Calculated properties

Calculations on TiMoSi3C5 (P3m1) ((0001)-plane biaxial strain: +2%) with PET-OMat-S (machine-learned potential) yield an energy relative to the unstrained cell of 10.10 meV/atom and a mean in-plane stress, positive in tension of 7.022 GPa.
Calculations on calcium metastannate (R-3) ([11-20] axis strained uniaxially by -3%) with DFT (r2SCAN) yield an energy relative to the unstrained cell of 6.262 meV/atom and a uniaxial stress, positive in tension of -4.811 GPa.
Calculations on Ta4Mo (R-3m) ([11-20] axis strained uniaxially by +2.25%) with EAM (force field) yield an energy relative to the unstrained cell of 5.930 meV/atom and a uniaxial stress, positive in tension of 4.881 GPa.
With rev-vdW-DF2, we obtain for Rb4Li2BiSb (Amm2) (uniaxial [001] strain of +3%, laterally clamped) an energy relative to the unstrained cell of 2.471 meV/atom and a uniaxial stress, positive in tension of 0.621 GPa.
With PET-OMAD-S (machine-learned potential), we obtain for IrSnTe4 (C2/m) ([001] axis strained uniaxially by +4.5%) an energy relative to the unstrained cell of 9.703 meV/atom and a uniaxial stress, positive in tension of 2.755 GPa.
Calculations on zirconium triselenide (P21/m) ([010] axis strained uniaxially by +2%) with r2SCAN+D3(BJ) yield an energy relative to the unstrained cell of 3.581 meV/atom and a uniaxial stress, positive in tension of 2.363 GPa.
With DFT-PBEsol, we obtain for Mg2CdZn2Se5 (R3m) ((0001)-plane biaxial strain: +0.5%) an energy relative to the unstrained cell of 0.373 meV/atom and a mean in-plane stress, positive in tension of 0.476 GPa.
Calculations on macedonite (lead(II) titanate) (+2.4% shear deformation between [100] and [001]) with DFT (r2SCAN) yield an energy relative to the unstrained cell of 1.363 meV/atom and a shear stress of 1.397 GPa.
Calculations on KGaSnS4 (I-4) ((001)-plane biaxial strain: +0.75%) with PET-MAD-S 1.6 (machine-learned potential) yield an energy relative to the unstrained cell of 0.427 meV/atom and a mean in-plane stress, positive in tension of 0.321 GPa.
Calculations on RbPtO6I (P312) (-0.8% biaxial strain in the (11-20) plane) with vdW-DF yield an energy relative to the unstrained cell of 0.511 meV/atom and a mean in-plane stress, positive in tension of -0.593 GPa.
Calculations on magnesium dioxide (Pa-3) ((001)-plane biaxial strain: -4.5%) with SevenNet-0 (machine-learned potential) yield an energy relative to the unstrained cell of 27.77 meV/atom and a mean in-plane stress, positive in tension of -10.72 GPa.
Calculations on CoNi3 (R-3m) ((0001)-plane biaxial strain: +1.6%) with MACE-MPA-0 (machine-learned potential) yield an energy relative to the unstrained cell of 7.253 meV/atom and a mean in-plane stress, positive in tension of 6.367 GPa.